First-principles data

Task: estimate the hybrid DFT (HSE06) result for TiSn3S5Se3 in R3m.
Answer: calculated electronic band gap 1.0 eV